Computed values

With GGA-PBEsol, we obtain for YInGa2N4 in Pmmm a theoretical density of 7.040 g/cm3, an average nearest-neighbor distance ⟨d_NN⟩ of 2.254 Å, a cell parameter a of 3.226 Å, a length of lattice vector b of 4.594 Å, a c lattice constant of 6.352 Å and an average distance from the Ga site to its 6 nearest neighbors of 2.275 Å. Calculations on Al3Ga5O12 in P1 with GGA-PBE yield a theoretical density of 5.533 g/cm3, an average nearest-neighbor distance ⟨d_NN⟩ of 1.923 Å, a cell parameter a of 4.984 Å, a length of lattice vector b of 5.105 Å, a c lattice constant of 7.331 Å and a d_avg (Ga site to first-shell neighbours) of 2.061 Å. With GGA-PBEsol, we obtain for anatase hafnium(IV) oxide a theoretical density of 8.467 g/cm3, an average nearest-neighbor distance ⟨d_NN⟩ of 2.048 Å, a cell parameter a of 3.973 Å, a c lattice constant of 10.46 Å and a shortest interatomic distance involving Hf of 2.048 Å. Measurements on HfO2 (phase not stated) find a density of 10.2 g/cm³. With GGA-PBEsol, we obtain for W2GeSiO8 in P-4m2 a theoretical density of 3.285 g/cm3, an average nearest-neighbor distance ⟨d_NN⟩ of 1.747 Å, a cell parameter a of 6.180 Å, a c lattice constant of 7.892 Å and an average distance from the W site to its 4 nearest neighbors of 1.834 Å. Calculations on WTaAl2 in P3m1 with GGA-PBE yield a theoretical density of 10.45 g/cm3, an average nearest-neighbor distance ⟨d_NN⟩ of 2.812 Å, a cell parameter a of 2.877 Å, a c lattice constant of 27.86 Å and an average distance from the W site to its 12 nearest neighbors of 2.880 Å. With GGA-PBEsol, we obtain for CoMn in R-3m (remark: doubtful) a theoretical density of 9.402 g/cm3, an average nearest-neighbor distance ⟨d_NN⟩ of 2.415 Å, a cell parameter a of 2.415 Å, a c lattice constant of 11.95 Å and an average distance from the Mn site to its 12 nearest neighbors of 2.423 Å. Calculations on ZrSi4C5 in P3m1 with GGA-PBEsol yield a theoretical density of 3.835 g/cm3, an average nearest-neighbor distance ⟨d_NN⟩ of 1.919 Å, a cell parameter a of 3.154 Å, a c lattice constant of 13.25 Å and an average distance from the Zr site to its 4 nearest neighbors of 2.123 Å. Calculations on BaCaHf2O6 in Fm-3m with GGA-PBE yield a theoretical density of 7.312 g/cm3, an average nearest-neighbor distance ⟨d_NN⟩ of 2.248 Å, a cell parameter a of 8.304 Å and an average distance from the Hf site to its 6 nearest neighbors of 2.076 Å. With GGA-PBE, we obtain for CSi5 in P3m1 a theoretical density of 2.485 g/cm3, an average nearest-neighbor distance ⟨d_NN⟩ of 2.139 Å, a cell parameter a of 3.611 Å, a c lattice constant of 9.020 Å and an average distance from the C site to its 4 nearest neighbors of 2.098 Å. Calculations on L10 PtPd in P4/mmm with GGA-PBE yield a theoretical density of 16.27 g/cm3, an average nearest-neighbor distance ⟨d_NN⟩ of 2.791 Å, a cell parameter a of 2.793 Å, a c lattice constant of 3.944 Å and an average distance from the Pd site to its 12 nearest neighbors of 2.792 Å. With GGA-PBEsol, we obtain for HfZrSi4N8 in Pm a theoretical density of 4.791 g/cm3, an average nearest-neighbor distance ⟨d_NN⟩ of 1.778 Å, a cell parameter a of 7.784 Å, a length of lattice vector b of 3.058 Å, a c lattice constant of 7.902 Å and a lattice parameter β (conventional cell) of 114.5 degrees. Calculations on L12 Fe3Ni (-0.5% [001] uniaxial strain) with GGA-PBEsol yield a theoretical density of 8.927 g/cm3, an average nearest-neighbor distance ⟨d_NN⟩ of 2.457 Å, a min. Ni–1NN distance of 2.457 Å, a longest center-to-vertex distance in the Ni coordination polyhedron of 2.465 Å and a mean transverse normal strain of 0.193 %. With GGA-PBE, we obtain for Ti5CN4 in R-3m a theoretical density of 5.257 g/cm3, an average nearest-neighbor distance ⟨d_NN⟩ of 2.126 Å, a cell parameter a of 3.016 Å, a c lattice constant of 36.98 Å and an average distance from the Ti site to its 6 nearest neighbors of 2.133 Å. Calculations on ZrNi in P-6m2 (pressurized to 7.5 GPa) with GGA-PBEsol yield a theoretical density of 7.541 g/cm3, an average nearest-neighbor distance ⟨d_NN⟩ of 2.566 Å and a shortest interatomic distance involving Ni of 2.566 Å. With LDA, we obtain for PdNiSn2 in Pmn21 a theoretical density of 9.721 g/cm3, an average nearest-neighbor distance ⟨d_NN⟩ of 2.557 Å, a cell parameter a of 3.803 Å, a length of lattice vector b of 5.914 Å, a c lattice constant of 6.114 Å and an average distance from the Sn site to its 8 nearest neighbors of 2.774 Å. With GGA-PBEsol, we obtain for TiNi2Au in Fm-3m a theoretical density of 11.49 g/cm3, an average nearest-neighbor distance ⟨d_NN⟩ of 2.571 Å, a cell parameter a of 5.937 Å and an average distance from the Au site to its 8 nearest neighbors of 2.571 Å.